Calculated properties

AlH3(N(CH3)3) adsorbed on Al-terminated θ-CuAl2(001) precovered with 0.5 iPr-amd per nm², 1.83 nm² cell, iPr-amd: N,N'-diisopropylacetamidinate
functional: rev-vdW-DF2
shortest bond from adsorbate Al to surface Cu: 2.57 Å
shortest bond from adsorbate Al to surface Al: 2.67 Å
shortest bond from adsorbate H to surface Al: 1.74 Å
Al-N bond length within the adsorbate: 2.12 Å
C-N bond length within the adsorbate: 1.48 Å
longest Al-H bond length within the adsorbate: 1.82 Å

AlHCl2 adsorbed on the Al/Cu-terminated (001) surface of η2-CuAl, indexed with b < c < a
functional: rev-vdW-DF2
shortest bond from adsorbate Al to surface Cu: 2.37 Å
shortest bond from adsorbate Al to surface Al: 3.09 Å
shortest bond from adsorbate Cl to surface Al: 2.38 Å
Al-Cl bond length within the adsorbate: 2.33 Å
Al-H bond length within the adsorbate: 1.58 Å